Computed values

| compound | space group | case | method | remark | E_a for diffusion at constant c_v [eV] |
|---|---|---|---|---|---|
| MoN | Pnma | titanium diffusing by the vacancy mechanism, substituting for Mo, with an Mo vacancy partner, cell setting b < c < a | DFT-r2SCAN | this method missed its lab check; the perfect host can distort, which makes this less sure | 2.56 |
| WC | P-6m2 | silver diffusing by the vacancy mechanism, replacing tungsten, with a tungsten-site vacancy as its partner | RPBE on r²SCAN geometries | the same calculation in r2SCAN missed its lab check | 2.88 |
| Al3Ti | I4/mmm | hafnium diffusing by the vacancy mechanism, replacing aluminum, with an aluminum-site vacancy as its partner | DFT-r2SCAN | this method missed its lab check; an upper bound | 1.16 |
| NiSi | Pnma | gold diffusing by the vacancy mechanism, substitutional on the Si site, paired with a Si vacancy, b < a < c setting | RPBE on r²SCAN geometries | the same calculation in r2SCAN missed its lab check | 1.34 |